{"formula": "a-In–Ga–Zn–O with cation ratio In:Ga:Zn = 3:2:1", "case": "Zn atom (bonded to 5 O; 2.28 Å from the defect) at an O vacancy (charge +2; the missing O was bonded to 1 In, 1 Ga and 2 Zn; nearest metals Ga at 2.3 Å, Zn at 2.3 Å, Zn at 2.5 Å, In at 2.6 Å and Zn at 3.1 Å)", "xc": "LAK on r2SCAN geometries", "remark": "such values missed their lab check; a learned potential made the glass", "⁶⁷Zn C_Q [MHz]": 21.6}